Simulation summary

Bi₃SbSeTe₅ (space group Cm) by r²SCAN+D3(BJ) (remark: doubtful: it includes the strain energy of another functional's geometry) => ΔE_f -0.24 eV atom⁻¹